## Hf2Ti3C4(31-2) slab (C2/m, #12), slab: large
r²SCAN results
adsorption energy of F by r2SCAN: -2.36 eV

## Zn2TeS (Cm, #8)
an optimally tuned hybrid (PBE-based) results
tuned share of exact exchange at short range: 35.4 %
spread of the Wannier function that it's tuned on: 3.40 Å²

## Al3Ti9N6H (P-31m, #162), spin polarisation off
r²SCAN results
energy of formation: -1.4 eV/atom

## NaSb(001) slab (P21/c, #14)
r2SCAN+rVV10 results
surface energy: 0.3 J/m2

## Be8MnAl7Si8N24 (P1, #1)
r²SCAN results
density: 3.34 g/cm³
energy above competing phases: 59 meV/atom
cohesive energy: 5.77 eV/atom

## MgPdIn4 (I4/mcm), neutral In vacancy
r²SCAN results
change of the net moment by a vacancy: 0.00 μB

## Bi3O3S (R-3, #148)
r²SCAN results
bulk modulus: 30 GPa

## Ca3Ga3N5 (P-1, #2)
G0W0@r2SCAN results
calculated band gap by G0W0: 3.19 eV

## Rb16K7AgRh8Cl48 (P-3m1, #164)
HSEsol results
energy of formation: -1.6 eV/atom

## Hf5MoSi4(121) slab (P4/m, #83)
the study of adsorption in BEEF-vdW (on RPBE's structures) results
spread of the adsorption energy of H over BEEF-vdW's ensemble: 0.06 eV

## CaHfSb2 (R-3m, #166)
GGA-PBEsol results
shear modulus: 33 GPa
Young's modulus: 83 GPa

## Zr6NiSb2 (P-62m, #189)
r²SCAN results
bulk modulus: 121 GPa